Simulation summary

We ran PBEsol on tetragonal MgBeSi2As4 (I-4) (remark: doubtful) and found that its relative permittivity εr (electronic contribution, averaged over directions) is 11.01, its average κL at 300 K is 23.12 W m⁻¹ K⁻¹, its in-plane (⊥ c) lattice thermal conductivity at 300 K is 23.59 W m⁻¹ K⁻¹, its lattice contribution to the c-axis thermal conductivity at 300 K is 22.20 W m⁻¹ K⁻¹, its orientation-averaged phonon thermal conductivity at 300 K for isotopically pure material is 23.28 W m⁻¹ K⁻¹ and its long-wavelength index of refraction (isotropic average) is 3.318.

When TiTaGe (I4/mmm) is calculated with r2SCAN, the ΔHf is -0.52 eV atom⁻¹.

We ran optB88-vdW on triclinic In2Si2S3O3 (P1) (remark: doubtful: it includes the strain energy of another functional's geometry) and found that its ΔHf is -1.35 eV atom⁻¹.

We ran WC on CaZn3Te4 (Pm) (remark: doubtful) and found that its directionally averaged hole effective mass (harmonic mean) is 0.299 mₑ.

We ran PBEsol on Ti4NiAg (Cmmm) (remark: without LO-TO splitting) and found that its highest phonon wavenumber at q = 0 (without LO–TO splitting) is 310 cm⁻¹.

We ran r2SCAN on Y3Fe2Cd (P4/mmm) (on the lattice of Y3Fe2Zn) (remark: doubtful: it relaxed to a cell whose proportions differ from the given one's by over 8%) and found that its net magnetization is 0.59 μ_B/atom.

When orthorhombic In4NAs3 (Amm2) (on the lattice of In4NP3) is calculated with HSE12+SOC, the calculated electronic band gap is 0.00 eV.

When tetragonal MgAlGaSnAs4 (I-4) (at 4 GPa) is calculated with N12 (remark: without LO-TO splitting), the highest phonon wavenumber at q = 0 (without LO–TO splitting) is 362 cm⁻¹.